{"compound": "gas-phase electron–SiF₂Cl₂ collision process yielding the SiFCl₂⁺ fragment ion, a neutral F atom and 2 free electrons", "method": "PBE0-D3(BJ)//ωB97X-D3(BJ)", "remark": "not checked against measurements", "minimum energy thermochemically required for the reaction at 0 K [eV]": 14.74}
{"compound": "the gas-phase dissociative ionization e⁻ + MoHF4 → MoF4⁺ + H + 2 e⁻", "method": "r²SCAN-D4//ωB97X-D3(BJ)", "remark": "not checked against measurements", "minimum energy thermochemically required for the reaction at 0 K [eV]": 11.13}
{"compound": "gas-phase dissociative electron attachment e⁻ + MoO(NMe2) → MoO⁻ + NMe2", "method": "B2GP-PLYP-D3(BJ)//ωB97X-D3(BJ)", "remark": "not checked against measurements; a ground state's spin is unsure", "minimum energy thermochemically required for the reaction at 0 K [eV]": 2.72}
{"compound": "gas-phase dissociative ionization e⁻ + InMe(OH) → In(OH) + CH3⁺ + 2 e⁻", "method": "ωB97M-V//ωB97X-D3(BJ)", "remark": "not checked against measurements", "minimum energy thermochemically required for the reaction at 0 K [eV]": 10.40}
{"compound": "gas-phase dissociative ionization e⁻ + SnMeF → SnF⁺ + CH3 + 2 e⁻", "method": "r²SCAN-D4//ωB97X-D3(BJ)", "remark": "not checked against measurements", "minimum energy thermochemically required for the reaction at 0 K [eV]": 9.57}
{"compound": "formation of the N₂⁺/Co(CO)₂(NO)⁻ ion pair in electron collisions with free Co(CO)₂(NO)(N₂) molecules", "method": "PBE0-D3(BJ)//ωB97X-D3(BJ)", "remark": "not checked against measurements", "minimum energy thermochemically required for the reaction at 0 K [eV]": 14.54}
{"compound": "gas-phase dissociative electron attachment e⁻ + Ti(iPr)Cl3 → Ti(iPr)Cl2⁻ (rearranged) + Cl", "method": "B2GP-PLYP-D3(BJ)//ωB97X-D3(BJ)", "remark": "not checked against measurements", "minimum energy thermochemically required for the reaction at 0 K [eV]": 3.09}
{"compound": "gas-phase ion-pair formation e⁻ + SiH3(NHMe) → SiH3⁻ + NHMe⁺ (rearranged) + e⁻", "method": "ωB97M-V//ωB97X-D3(BJ)", "remark": "not checked against measurements", "minimum energy thermochemically required for the reaction at 0 K [eV]": 8.60}
{"compound": "gas-phase electron–WOCl collision process yielding the WO⁺ fragment ion, a neutral Cl atom and 2 free electrons", "method": "B2GP-PLYP-D3(BJ)//ωB97X-D3(BJ)", "remark": "not checked against measurements", "minimum energy thermochemically required for the reaction at 0 K [eV]": 12.35}
{"compound": "gas-phase dissociative electron attachment e⁻ + nPrOH → CH3CH2CH2O + H⁻", "system": "parent molecule: 1-propanol", "method": "PBE0-D3(BJ)//ωB97X-D3(BJ)", "remark": "not checked against measurements", "minimum energy thermochemically required for the reaction at 0 K [eV]": 3.59}
{"compound": "electron-attachment-induced CO loss from gas-phase MoCl(CO) giving MoCl⁻", "method": "r²SCAN-D4//ωB97X-D3(BJ)", "remark": "not checked against measurements; a ground state's spin is unsure", "minimum energy thermochemically required for the reaction at 0 K [eV]": 0.50}
{"compound": "gas-phase dissociative electron attachment e⁻ + GaMe2(CF3) → GaMe(CF3) + CH3⁻", "method": "CCSD(T)//ωB97X-D3(BJ)", "remark": "not checked against measurements", "minimum energy thermochemically required for the reaction at 0 K [eV]": 3.26}
{"compound": "CH₃⁺ + CHF₂ + 2e⁻ fragmentation channel of gas-phase CH₃CHF₂ under electron impact", "system": "parent molecule: 1,1-difluoroethane", "method": "CCSD(T)//ωB97X-D3(BJ)", "minimum energy thermochemically required for the reaction at 0 K [eV]": 13.92}
{"compound": "gas-phase dissociative electron attachment e⁻ + HfCpH3 → HfH3⁻ + Cp", "method": "ωB97M-V//ωB97X-D3(BJ)", "remark": "not checked against measurements; a ground state's spin is unsure", "minimum energy thermochemically required for the reaction at 0 K [eV]": 4.55}
{"compound": "dissociative electron attachment to gas-phase InH₂I yielding I⁻ and InH₂", "method": "PBE0-D3(BJ)//ωB97X-D3(BJ)", "remark": "not checked against measurements", "minimum energy thermochemically required for the reaction at 0 K [eV]": 0.09}
{"compound": "dissociative electron ionisation of an isolated Zr(SiH₃)Cl₃ molecule giving neutral Zr(SiH₃)Cl₂, Cl⁺ and 2 outgoing electrons", "method": "r²SCAN-D4//ωB97X-D3(BJ)", "remark": "not checked against measurements", "minimum energy thermochemically required for the reaction at 0 K [eV]": 18.20}
{"compound": "loss of neutral O₂CH on electron ionization of gas-phase Ga(O₂CH) to leave Ga⁺ and 2 free electrons", "method": "PBE0-D3(BJ)//ωB97X-D3(BJ)", "remark": "not checked against measurements", "minimum energy thermochemically required for the reaction at 0 K [eV]": 10.65}
{"compound": "the gas-phase dissociative ionization e⁻ + GaMe2(NEtMe) → GaMe2⁺ + NEtMe + 2 e⁻", "method": "B2GP-PLYP-D3(BJ)//ωB97X-D3(BJ)", "remark": "not checked against measurements", "minimum energy thermochemically required for the reaction at 0 K [eV]": 9.33}
{"compound": "gas-phase ion-pair formation e⁻ + Ru(allyl)I(CO) → RuI(CO)⁻ + allyl⁺ + e⁻", "method": "PBE0-D3(BJ)//ωB97X-D3(BJ)", "remark": "not checked against measurements", "minimum energy thermochemically required for the reaction at 0 K [eV]": 8.81}
{"compound": "gas-phase electron–SiCl₂(NH₃) collision process yielding the SiCl(NH₃)⁺ fragment ion, a neutral Cl atom and 2 free electrons", "method": "PBE0-D3(BJ)//ωB97X-D3(BJ)", "remark": "not checked against measurements", "minimum energy thermochemically required for the reaction at 0 K [eV]": 10.67}
{"compound": "gas-phase ion-pair dissociation e⁻ + WO(OH)₂ → W(OH)₂⁺ + O⁻ + e⁻", "method": "B2GP-PLYP-D3(BJ)//ωB97X-D3(BJ)", "remark": "not checked against measurements", "minimum energy thermochemically required for the reaction at 0 K [eV]": 13.35}
{"compound": "gas-phase dissociative ionization e⁻ + HfCl2(OiPr) → HfCl2 + OiPr⁺ (rearranged) + 2 e⁻", "method": "B2GP-PLYP-D3(BJ)//ωB97X-D3(BJ)", "remark": "not checked against measurements; spin-contaminated", "minimum energy thermochemically required for the reaction at 0 K [eV]": 11.08}
{"compound": "gas-phase dissociative electron attachment e⁻ + ZnH(SMe) → ZnH + SMe⁻", "method": "CCSD(T)//ωB97X-D3(BJ)", "remark": "not checked against measurements", "minimum energy thermochemically required for the reaction at 0 K [eV]": 1.66}
{"compound": "Au⁻ formation via the gas-phase ion-pair process Au(PH₃) + e → Au⁻ + PH₃⁺ + e", "method": "ωB97M-V//ωB97X-D3(BJ)", "remark": "not checked against measurements", "minimum energy thermochemically required for the reaction at 0 K [eV]": 8.70}